Crystal & Space group & Case & Theory & Remark & Result \\
\hline
trigonal Ca$_{9}$Sn$_{3}$O$_{2}$ & P-3m1 & point defect $\mathrm{Sr_{Ca}}$ (14-fold site), 1 in 18 & PBEsol+D3(BJ) & doubtful: it includes the strain energy of another functional's geometry & energy of substitution 0.31 eV \\
ordered W$_{0.5}$Mo$_{0.5}$STe & - & neutral point defect $\mathrm{S_{Te}}$ (next to 2 Mo and 1 W) in a sheet, 36-atom cell & HSE12s & doubtful & EA 3.30 eV \\